Calculated properties

## InZr4GeC2 (P-6m2, #187)
DFT (r2SCAN) results
elastic constant (C11): 264 GPa
elastic constant (C12): 77.1 GPa
elastic constant (C13): 77.4 GPa
elastic constant (C33): 249 GPa
elastic constant (C44): 90.1 GPa

## Zr2Co2Si (Cmmm)
DFT (r2SCAN) results
elastic constant (C11): 153 GPa
elastic constant (C12): 81.4 GPa
elastic constant (C13): 93.0 GPa
elastic constant (C22): 315 GPa
elastic constant (C23): 60.2 GPa
elastic constant (C33): 189 GPa

## ordered Mg0.75Zn0.25O (Pm-3m, #221)
DFT (r2SCAN) results
elastic constant (C11): 298 GPa
elastic constant (C12): 111 GPa
elastic constant (C44): 139 GPa

## MgMn2Ge4O12 (C2)
r2SCAN+U results
elastic constant (C44): 52.7 GPa
elastic constant (C55): 56.9 GPa
elastic constant (C66): 58.8 GPa
elastic constant (C15): 15.4 GPa
elastic constant (C25): 2.5 GPa
elastic constant (C35): -4.2 GPa

## In3Co2La9 (P-3m1, #164)
DFT (r2SCAN) results
elastic constant (C11): 69.4 GPa
elastic constant (C12): 25.2 GPa
elastic constant (C13): 19.6 GPa
elastic constant (C33): 75.3 GPa
elastic constant (C44): 19.6 GPa
elastic constant (C14): -5.6 GPa

## C8H6O5Pb (P21/c, #14)
r2SCAN+rVV10 results
elastic constant (C11): 76.1 GPa
elastic constant (C12): 27.6 GPa
elastic constant (C13): 37.3 GPa
elastic constant (C22): 34.7 GPa
elastic constant (C23): 21.8 GPa
elastic constant (C33): 47.8 GPa

## InPd8Fe2 (C2/m, #12)
DFT (r2SCAN) results
elastic constant (C11): 253 GPa
elastic constant (C12): 147 GPa
elastic constant (C13): 113 GPa
elastic constant (C22): 209 GPa
elastic constant (C23): 144 GPa
elastic constant (C33): 249 GPa

## CuRh2Se4 (Fd-3m)
DFT (r2SCAN) results
elastic constant (C11): 146 GPa
elastic constant (C12): 77.7 GPa
elastic constant (C44): 20.3 GPa

## Al3WNb12 (Pmmm, #47)
DFT (r2SCAN) results
elastic constant (C11): 290 GPa
elastic constant (C12): 117 GPa
elastic constant (C13): 124 GPa
elastic constant (C22): 293 GPa
elastic constant (C23): 113 GPa
elastic constant (C33): 299 GPa

## GeVO4 (I41md, #109)
r2SCAN+U results
elastic constant (C11): 519 GPa
elastic constant (C12): 32.3 GPa
elastic constant (C13): 187 GPa
elastic constant (C33): 503 GPa
elastic constant (C44): 156 GPa
elastic constant (C66): 73.1 GPa

## DyMn2Ge2 (I4/mmm)
DFT (r2SCAN) results
elastic constant (C11): 155 GPa
elastic constant (C12): 51.1 GPa
elastic constant (C13): 51.3 GPa
elastic constant (C33): 159 GPa
elastic constant (C44): 50.6 GPa
elastic constant (C66): 50.9 GPa

## Ca3Si2 (P4/mbm, #127)
DFT (r2SCAN) results
elastic constant (C11): 94.8 GPa
elastic constant (C12): 24.0 GPa
elastic constant (C13): 26.1 GPa
elastic constant (C33): 67.6 GPa
elastic constant (C44): 31.5 GPa
elastic constant (C66): 46.9 GPa